DFT results

Compound  Space group  System  Theory  Remark  Result
Al$_{2}$S$_{3}$  I4$_{1}$md, no. 109  -  PET-OMat-S (machine-learned potential)  -  atomic volume 24.6 Å^3/atom
Cu$_{2}$GaPt$_{5}$  Pbam, no. 55  (100) surface plane, 13.4 Å thick  HISS  -  DOS within ~0.2 eV of E$_{F}$ 0.387 states/eV per atom
Cu4MnSe4  I-42m  (001) surface, 11.1 Å film  HSE06  -  maximum atom-resolved spin moment 4.100 Bohr magnetons
CoGaNbRh  I$\bar{4}$m2, no. 119  Sn$_{\mathrm{Ga}}$ center, dopant: Sn, 20%  HISS  -  DOS within ~0.4 eV of E$_{F}$ 0.322 states/eV per atom
CsRbO2Cl  Cm  -  r2SCAN+D3(BJ)  -  heat of formation -1.39 eV atom⁻¹
Co$_{2}$GaV  Fm$\bar{3}$m, no. 225  (110) surface plane, 6.0 Å thick  PBEsol  doubtful: the k-mesh, or the interpolation on it, may be too coarse  maximum atom-resolved spin moment 0.166 Bohr magnetons
Hf6VZn5  Cmmm  (010) surface, 6.9 Å film  PBEsol  -  average nearest-neighbor distance 2.763 Å; film thickness measured between the outermost atomic centers 4.727 Å; shortest interatomic contact 2.702 Å
Ag$_{2}$RaSe$_{4}$Si  I222, no. 23  -  HSE06  -  calculated E$_{g}$ (direct) 1.917 eV